First-principles data

formula & space group & theory & shortest Cu–F distance [Å] & shortest Cd–F distance [Å] & shortest Rb–F distance [Å] \\
\hline
Rb2CuCdF6 & P4/mmm, tetragonal & DFT-r2SCAN & 1.95 & 2.21 & 2.94 \\